Within r2SCAN, Li2TiF6 (P-31m, no. 162) (+2.25% shear, axes [0001] and [1-100]) is found to have an energy relative to the unstrained cell of 0.801 meV/atom and a shear stress of 1.135 GPa.
InGa3AsSb3 (Pm, no. 6) was studied in r2SCAN, where its volume equals 28.8 Å³ per atom.
InGaPSb (P3m1, no. 156) (-3% (0001) biaxial strain) was studied in LDA, where its computed band gap equals 0.00 eV.
GaAl4N2As3 (R3m, no. 160) (+0.75% (0001) biaxial strain) was studied in PBEsol, where its density of states within about 0.2 eV of the Fermi level equals 0.065 states/eV per atom, its energy relative to the unstrained cell equals 1.038 meV/atom and its mean in-plane stress, positive in tension equals 1.290 GPa.
VSn (P6/mmm, no. 191) was studied in r2SCAN, where its lattice constant a equals 5.436 Å, its lattice constant c equals 4.622 Å, its density equals 7.145 g/cm³, its mean distance to the nearest neighbour equals 2.743 Å and its shortest distance from Sn to another atom equals 2.718 Å.
CaPdAu (Imma, no. 74) was studied in PET-OMat-S (machine-learned potential), where its bulk modulus equals 89 GPa.
Within HSE06, Na4H4TeSSe2 (Cm, no. 8) is found to have a volume of 20.6 Å³ per atom.
Within MS2, InGa5As6 (P31m) (remark: doubtful: it includes the strain energy of another functional's geometry) is found to have an energy of mixing from InAs and GaAs in the P63mc structure of 5.813 meV/atom.
Ti2TaNbCu8 (C2/m, no. 12) was studied in PBEsol (remark: doubtful: it relaxed to a cell whose proportions differ from the given one's by over 8%), where its volume equals 13.0 Å³ per atom.
Zr2TiFe3 (R-3m) was studied in LDA (remark: doubtful: the result may owe much to the strain of another method's geometry), where its magnetic moment equals 0.49 μB per atom.
Within r2SCAN, K2Lu4TaNbO12 (Cm, no. 8) is found to have a mean electronic relative permittivity of 3.859 and a long-wavelength refractive index (mean over directions) of 1.964.
Within r2SCAN+D4, CsTlCu2Br3Cl (P1, no. 1) (-1.2% (001) biaxial strain) is found to have a mean electronic relative permittivity of 3.456 and a long-wavelength refractive index (mean over directions) of 1.859.
WCu (P63/mmc, no. 194) was studied in HSE06, where its volume equals 15.0 Å³ per atom.
In3Ga2AsSb4 (R3m, no. 160) (uniaxially strained by -2.25% along [0001]) was studied in PBEsol, where its lowest optical phonon at the zone centre (negative if imaginary) equals 25.06 cm⁻¹.
NiCuAl2 (Fm-3m, no. 225) was studied in PET-OMat-S (machine-learned potential), where its volume equals 12.5 Å³ per atom.
Within AM05, MnPtF6 (R-3, no. 148) (+3% strain along the [11-20] axis, no transverse cell relaxation) is found to have a largest spin moment on one atom of 4.455 μB.
Within LDA, Al2Ga2P3As (P3m1, no. 156) is found to have a volume of 20.5 Å³ per atom.
Within r2SCAN, Cs5AuBr4 (I4/mmm) is found to have a formation energy of -1.75 eV per atom.
Nb2CuCS2 (P3m1, no. 156) (-1% (11-20) biaxial strain) was studied in PBEsol, where its volume equals 14.1 Å³ per atom.
HfPdIn (Cmcm) was studied in r2SCAN, where its density of states within about 0.2 eV of the Fermi level equals 0.537 states/eV per atom, its Drude plasma energy (mean over directions) equals 4.014 eV and its resistivity times mean free path, ρλ (mean over directions) equals 14.96 10⁻¹⁶ Ω m².
RbIn2TlSe4 (P-6m2, no. 187) was studied in r2SCAN, where its volume equals 28.0 Å³ per atom.
Within r2SCAN+rVV10, MgMoO4 (Cmcm, no. 63) is found to have a hole mass (harmonic mean over directions) of 1.347 m_e.
Within PBEsol+SOC, InAl2PAs2 (Immm, no. 71) (remark: doubtful: it includes the strain energy of another functional's geometry) is found to have a formation energy of -0.18 eV per atom.
Within PBEsol, anatase HfO2 (under 6 GPa pressure) is found to have a lowest optical phonon at the zone centre (negative if imaginary) of 115.2 cm⁻¹.